Simulation summary

[LAK] platinum palladium telluride PtPdTe4 (P21/c, #14), (010) surface plane, 9.9 Å thin film (remark: doubtful: it includes the strain energy of another functional's geometry): surface energy = 0.0 J/m^2
[RPBE] wurtzite GaAs (P63mc), (10-10) surface, 10.6 Å film (remark: doubtful: it includes the strain energy of another functional's geometry): surface energy = 0.4 J/m^2 [expt.: GaAs (zinc-blende, F-43m): surface energy = 0.86 J/m² ((110) face)]
[PBEsol] FeCoNi intermetallic (C2/m, #12), (100) surface plane, 6.0 Å thin film: surface energy = 2.3 J/m^2
[EAM (force field)] Al3Ag (Pm-3m), (111) surface, 14.1 Å film: surface energy = 1.0 J/m^2
[MEAM (force field)] B19 TiPt (Pmma, #51), (100) surface plane, 9.3 Å thin film: surface energy = 2.5 J/m^2
[PET-OMAD-S (machine-learned potential)] LaCu2Sn2 intermetallic (P4/nmm, #129), (100) surface plane, 4.5 Å thin film: surface energy = 0.9 J/m^2
[PBEsol] rutile (titanium(IV) oxide), (100) surface plane, 11.5 Å thin film: surface energy = 0.8 J/m^2 [expt.: TiO2 (rutile, P42/mnm): mean surface energy = 2.2 J/m² (anhydrous surface)]
[PBE] ordered Ge0.5Si0.5O2 (Cmmm, #65), (010) surface plane, 9.2 Å thin film: surface energy = 1.0 J/m^2
[SevenNet-0 (machine-learned potential)] MnCo intermetallic (P-6m2, #187), (11-20) surface plane, 7.3 Å thin film: surface energy = 2.2 J/m^2
[PBEsol] PtTe2 (P-3m1), (10-10) surface, 10.5 Å film: surface energy = 0.7 J/m^2
[PBEsol] Fe2Ni3 intermetallic (C2/m, #12), (100) surface plane, 3.6 Å thin film: surface energy = 2.6 J/m^2
[PBEsol] ordered TiGe0.5Si1.5 (C2, #5), (100) surface plane, 4.2 Å thin film: surface energy = 1.7 J/m^2